First-principles data

According to LDA, Ga_Ge in Mg2AgGeTe4 [I-42m] (substituted fraction x = 1/5) (remark: doubtful: it includes the strain energy of another functional's geometry) has an energy of substitution of -1.30 eV.

According to MACE-MPA-0+D3(BJ) (machine-learned potential), Cu_Zn in SrZn2P2 [I4/mmm] (substituted fraction x = 1/10) has an energy of substitution of -0.02 eV.

According to PBEsol, Ag_Rh in HfZrMoRh [P4mm] (substituted fraction x = 1/8) has an energy of substitution of 1.47 eV.

At the r²SCAN level, Zn_In (site 1 of 3) in AuInBi [P3m1] (substituted fraction x = 1/12) shows an energy of substitution of 0.16 eV.

According to PET-OMat-S (machine-learned potential), As_P in SrRh2P2 [I4/mmm] (substituted fraction x = 1/10) has an energy of substitution of 0.38 eV.

According to PBEsol, Nb_Ta (site 2 of 2) in K2BaTa3O9 [P-3m1] (substituted fraction x = 1/6) has an energy of substitution of 0.43 eV.

At the PBEsol level, Cd substituting for Zn in ZnAl [P4/mmm] (1 in 16) shows an energy of substitution of 0.43 eV.

According to HSE06, S_As (site 1 of 2) in B4PAs2Sb [Cm] (substituted fraction x = 1/12) has an energy of substitution of 1.90 eV.

At the HSE06 level, Zn substituting for Sn in AuIn3SnSb [Pmm2] (1 in 4) shows an energy of substitution of -0.33 eV.

At the PBEsol level, Zn substituting for Ga in Zr2PdNiCu2Ga2 [P-4m2] (1 in 8) shows an energy of substitution of 0.58 eV.

At the PBEsol level, Ga_Sn in L12 Pd3Sn [Pm-3m] (substituted fraction x = 1/8) shows an energy of substitution of 0.30 eV.

According to PET-OMat-S (machine-learned potential), Ag_K in KCuS [P6_3/mmc] (substituted fraction x = 1/8) has an energy of substitution of 2.21 eV.